{"formula": "Al₂YLaO₆", "sg": "R32", "xc": "PBE", "lowest optical phonon at the zone centre (negative if imaginary) [cm⁻¹]": -83.76, "mean electronic relative permittivity": 4.462, "long-wavelength refractive index (mean over directions)": 2.112, "birefringence (extraordinary less ordinary index)": -0.036}
{"formula": "Se", "sg": "P3₁21", "case": "+3.6% shear strain between [0001] and [11-20]", "xc": "PBE+D3(BJ)", "lowest optical phonon at the zone centre (negative if imaginary) [cm⁻¹]": 124.4}
{"formula": "MnFe3Pd2Ni2", "sg": "P4mm", "xc": "PET-OMat-S (machine-learned potential)", "lowest optical phonon at the zone centre (negative if imaginary) [cm⁻¹]": 71.60}
{"formula": "wurtzite InP", "sg": "P63mc", "case": "-1.6% uniaxial strain along [1-100]", "xc": "SevenNet-l3i5 (machine-learned potential)", "lowest optical phonon at the zone centre (negative if imaginary) [cm⁻¹]": 68.88}